Formula, Symmetry, Functional, ħω_p [eV], rms band velocity at the Fermi level [×10⁵ m/s], ρλ [×10⁻¹⁶ Ω m²], Lowest Drude plasma frequency [eV], Highest plasma frequency ωp in any direction [eV], Electrical resistivity times electron mean free path (ρ·λ) for transport along the best axis [×10⁻¹⁶ Ω m²]
orthorhombic La3Rh3Ga2, Cmcm, r²SCAN, 2.57, 3.50, 28.1, 1.65, 3.58, 15.4
tetragonal Pt9InGa2, P4/mmm, r²SCAN, 3.81, 3.52, 12.9, 2.98, 4.16, 11.0
rhombohedral Mg2AlTi3S8, R-3m, r²SCAN, 0.36, 0.79, 327, 0.27, 0.40, 274
tetragonal RuRh2, I4/mmm, r²SCAN, 8.47, 6.39, 4.62, 7.13, 9.06, 3.97